With the learned potential PET-MAD, we obtain for Mg2Rh [I4/mmm, tetragonal] a MLIP energy relative to the mixture of competing phases of other compositions of -20 meV per atom and a MLIP pressure at the DFT cell of -1.3 GPa.